Simulation summary

| Formula | Symmetry | System | Theory | Ionization potential [eV] |
|---|---|---|---|---|
| half-Heusler ScPdSb | F-43m | (111) surface, ending in Sc over Pd, from the bulk band edges | HSE06 | 3.49 |